Calculated properties

ωB97M-V/SMD//B3LYP-D4 predicts that the aqueous-phase hydrolysis of the Ga-N linkage by H3O⁺ in the Ga(OH)F(H2O)-NHGa(OH)2(H2O) cluster representing GaN (3 further explicit waters, etchant at 1 mol/L, hydrolysis) (remark: this method missed its lab check; the metal has fewer neighbors than in many solids, so may react far more easily than its film; the metal may hold too few waters; ωB97M-V's barriers on metals are below measured ones; forms with a further bridge, which can be much lower, were left out) has a gas-phase electronic part of the Gibbs energy barrier at 25 °C of 67.9 kJ/mol, a continuum solvation part of the Gibbs energy barrier at 25 °C of 23.2 kJ/mol, a zero-point part of the Gibbs energy barrier at 25 °C of -13.2 kJ/mol, a thermal enthalpy part of the Gibbs energy barrier at 25 °C of 2.5 kJ/mol and an entropic (-TΔS) part of the Gibbs energy barrier at 25 °C of -8.4 kJ/mol. ωB97M-V/SMD//B3LYP-D4 predicts that the wet chemical oxidation of the Si-Si bond of Si(SiH3)(OH)2-SiH3 (Si cluster model) with aqueous H2O2 (1 further explicit water, etchant at 1 mol/L, multistep oxidation) (remark: this method missed its lab check) has a gas-phase electronic part of the Gibbs energy barrier at 25 °C of 47.9 kJ/mol, a continuum solvation part of the Gibbs energy barrier at 25 °C of -1.2 kJ/mol, a zero-point part of the Gibbs energy barrier at 25 °C of 4.0 kJ/mol, a thermal enthalpy part of the Gibbs energy barrier at 25 °C of -5.3 kJ/mol and an entropic (-TΔS) part of the Gibbs energy barrier at 25 °C of 60.1 kJ/mol. ωB97M-V/SMD//B3LYP-D4 gives HF attack on an InCl2(H2O)-OIn(OH)2(H2O) cluster representing In2O3 with In–O bond rupture in aqueous medium (3 further explicit waters, etchant at 1 mol/L, a path on which the metal first binds the new group) (remark: this method missed its lab check; the metal has fewer neighbors than in many solids, so may react far more easily than its film; the metal may hold too few waters; ωB97M-V's barriers on metals are below measured ones; forms with a further bridge, which can be much lower, were left out) a gas-phase electronic part of the Gibbs energy barrier at 25 °C of 45.5 kJ/mol, a continuum solvation part of the Gibbs energy barrier at 25 °C of -8.2 kJ/mol, a zero-point part of the Gibbs energy barrier at 25 °C of -2.7 kJ/mol, a thermal enthalpy part of the Gibbs energy barrier at 25 °C of -2.9 kJ/mol and an entropic (-TΔS) part of the Gibbs energy barrier at 25 °C of 5.0 kJ/mol. ωB97M-V/SMD//B3LYP-D4 predicts that the aqueous cleavage of the Sn-O bond of Sn(OH)3-OZn(OH)(H2O)2 (a cluster model of an oxide of In, Ga, Zn or Sn, such as IGZO or ITO) by oxalic acid (3 further explicit waters, etchant at 1 mol/L, a path on which the metal first binds the new group) (remark: this method missed its lab check; the metal has fewer neighbors than in many solids, so may react far more easily than its film; the metal may hold too few waters; ωB97M-V's barriers on metals are below measured ones; forms with a further bridge, which can be much lower, were left out) has a gas-phase electronic part of the Gibbs energy barrier at 25 °C of 154.0 kJ/mol, a continuum solvation part of the Gibbs energy barrier at 25 °C of -64.9 kJ/mol, a zero-point part of the Gibbs energy barrier at 25 °C of -6.7 kJ/mol, a thermal enthalpy part of the Gibbs energy barrier at 25 °C of -0.3 kJ/mol and an entropic (-TΔS) part of the Gibbs energy barrier at 25 °C of 0.3 kJ/mol. ωB97M-V/SMD//B3LYP-D4 predicts that the aqueous cleavage of the Si-C bond of Si(OSiH3)2(OH)-CH3 (a cluster model of a low-k organosilicate) by two HF (3 further explicit waters, etchant at 1 mol/L, its parts already together, associative path) (remark: this method missed its lab check) has a gas-phase electronic part of the Gibbs energy barrier at 25 °C of 99.1 kJ/mol, a continuum solvation part of the Gibbs energy barrier at 25 °C of 0.1 kJ/mol, a zero-point part of the Gibbs energy barrier at 25 °C of 10.7 kJ/mol, a thermal enthalpy part of the Gibbs energy barrier at 25 °C of -6.0 kJ/mol and an entropic (-TΔS) part of the Gibbs energy barrier at 25 °C of 71.3 kJ/mol. ωB97M-V/SMD//B3LYP-D4 gives the aqueous cleavage of the Si-H bond of Si-H on the dimer of a nine-atom cage cut from Si(100) and capped with H (a cluster model of silicon) by NH2O⁻ (3 further explicit waters, etchant at 1 mol/L, associative path) (remark: this method missed its lab check) a gas-phase electronic part of the Gibbs energy barrier at 25 °C of -21.9 kJ/mol, a continuum solvation part of the Gibbs energy barrier at 25 °C of 59.9 kJ/mol, a zero-point part of the Gibbs energy barrier at 25 °C of -12.3 kJ/mol, a thermal enthalpy part of the Gibbs energy barrier at 25 °C of 4.3 kJ/mol and an entropic (-TΔS) part of the Gibbs energy barrier at 25 °C of 45.1 kJ/mol. ωB97M-V/SMD//B3LYP-D4 gives the aqueous cleavage of the B-O bond of BF2-OSi(OH)3 (a cluster model of borosilicate glass) by F⁻ with NH4⁺ (3 further explicit waters, etchant at 1 mol/L, its parts already together, associative path) (remark: this method missed its lab check) a gas-phase electronic part of the Gibbs energy barrier at 25 °C of 82.1 kJ/mol, a continuum solvation part of the Gibbs energy barrier at 25 °C of 30.2 kJ/mol, a zero-point part of the Gibbs energy barrier at 25 °C of -5.1 kJ/mol, a thermal enthalpy part of the Gibbs energy barrier at 25 °C of -1.8 kJ/mol and an entropic (-TΔS) part of the Gibbs energy barrier at 25 °C of 2.0 kJ/mol. ωB97M-V/SMD//B3LYP-D4 gives Zr-N cleavage by F⁻(aq) in Zr(OH)3-NH2 (oxidized Zr nitride surface, cluster model) (3 further explicit waters, etchant at 1 mol/L, a path on which the metal first binds the new group) (remark: this method missed its lab check; the metal has fewer neighbors than in many solids, so may react far more easily than its film; the metal may hold too few waters; ωB97M-V's barriers on metals are below measured ones) a gas-phase electronic part of the Gibbs energy barrier at 25 °C of -12.5 kJ/mol, a continuum solvation part of the Gibbs energy barrier at 25 °C of 44.6 kJ/mol, a zero-point part of the Gibbs energy barrier at 25 °C of 2.7 kJ/mol, a thermal enthalpy part of the Gibbs energy barrier at 25 °C of -3.4 kJ/mol and an entropic (-TΔS) part of the Gibbs energy barrier at 25 °C of 7.0 kJ/mol. ωB97M-V/SMD//B3LYP-D4 predicts that the breaking of the germanium–silicon bond of GeH(SiH3)2-SiH3, a cluster mimicking SiGe, by the F⁻ anion with the NH4⁺ cation in water (3 further explicit waters, etchant at 1 mol/L, its parts already together, direct path with no adduct) (remark: this method missed its lab check; ωB97M-V's barriers for Ge and SiGe are far above those from measured etch rates) has a gas-phase electronic part of the Gibbs energy barrier at 25 °C of 149.3 kJ/mol, a continuum solvation part of the Gibbs energy barrier at 25 °C of -28.3 kJ/mol, a zero-point part of the Gibbs energy barrier at 25 °C of 1.1 kJ/mol, a thermal enthalpy part of the Gibbs energy barrier at 25 °C of 1.6 kJ/mol and an entropic (-TΔS) part of the Gibbs energy barrier at 25 °C of 51.0 kJ/mol. ωB97M-V/SMD//B3LYP-D4 predicts that HBr attack on a Ti(OH)3-OTi(OH)3 cluster representing TiO2 with Ti–O bond rupture in aqueous medium (3 further explicit waters, etchant at 1 mol/L, its parts already together, a path on which the metal first binds the new group) (remark: this method missed its lab check; rough, as its top isn't a saddle; the metal has fewer neighbors than in many solids, so may react far more easily than its film; the metal may hold too few waters; ωB97M-V's barriers on metals are below measured ones; forms with a further bridge, which can be much lower, were left out) has a gas-phase electronic part of the Gibbs energy barrier at 25 °C of 17.6 kJ/mol, a continuum solvation part of the Gibbs energy barrier at 25 °C of 30.5 kJ/mol, a zero-point part of the Gibbs energy barrier at 25 °C of 1.1 kJ/mol, a thermal enthalpy part of the Gibbs energy barrier at 25 °C of -3.1 kJ/mol and an entropic (-TΔS) part of the Gibbs energy barrier at 25 °C of 6.6 kJ/mol. ωB97M-V/SMD//B3LYP-D4 gives cleavage of the Si-C bond in SiF3-C2H5 by aqueous HF, a cluster model for as-deposited and plasma-treated low-k dielectrics (3 further explicit waters, etchant at 1 mol/L, associative path) (remark: this method missed its lab check) a gas-phase electronic part of the Gibbs energy barrier at 25 °C of 121.4 kJ/mol, a continuum solvation part of the Gibbs energy barrier at 25 °C of -35.0 kJ/mol, a zero-point part of the Gibbs energy barrier at 25 °C of -0.8 kJ/mol, a thermal enthalpy part of the Gibbs energy barrier at 25 °C of 0.0 kJ/mol and an entropic (-TΔS) part of the Gibbs energy barrier at 25 °C of 50.9 kJ/mol. ωB97M-V/SMD//B3LYP-D4 predicts that neutral Sc–O bond hydrolysis in ScF2(H2O)–OSc(OH)2(H2O) (Sc2O3 cluster model) in water (3 further explicit waters, in pure water, hydrolysis) (remark: this method missed its lab check; the metal has fewer neighbors than in many solids, so may react far more easily than its film; the metal may hold too few waters; ωB97M-V's barriers on metals are below measured ones; forms with a further bridge, which can be much lower, were left out) has a gas-phase electronic part of the Gibbs energy barrier at 25 °C of 50.4 kJ/mol, a continuum solvation part of the Gibbs energy barrier at 25 °C of -6.4 kJ/mol, a zero-point part of the Gibbs energy barrier at 25 °C of 1.2 kJ/mol, a thermal enthalpy part of the Gibbs energy barrier at 25 °C of -5.0 kJ/mol and an entropic (-TΔS) part of the Gibbs energy barrier at 25 °C of 10.4 kJ/mol.